Calculated properties

SevenNet-l3i5 (machine-learned potential) predicts that TlCuO2 (P63/mmc) (-1.5% biaxial strain in the (0001) plane) has a strain-induced change in total energy of 2.886 meV atom⁻¹ and a half-trace of the in-plane stress tensor (compression negative) of -1.965 GPa. PET-OMat-S (machine-learned potential) predicts that Pt3Ni7 (Amm2) (remark: without LO-TO splitting) has a highest Γ-point phonon frequency of 260 cm^-1. DFT (r2SCAN) predicts that barium molybdenum hydride (BaMoH6) (R-3m) (remark: doubtful: it relaxed to a cell whose proportions differ from the given one's by over 8%) has a formation energy from the elements of 0.09 eV per atom. DFT (PBEsol) predicts that IrNi3Pt6Al2 (P3m1) has a cell volume per atom of 13.8 Å³/atom.